formula  symmetry  theory  result
TbTm3(PO4)4  Cm  r²SCAN  average volume per atom 11.6 A^3/atom
monoclinic O12P4V  P21  r2SCAN+U  principal component of the electric field gradient at the vanadium site 4.20 ×10²¹ V/m²; asymmetry parameter η of the V EFG tensor 0.32; V NQCC (absolute value) 5.28 MHz; maximum vanadium nuclear quadrupole resonance (NQR) frequency 1.12 MHz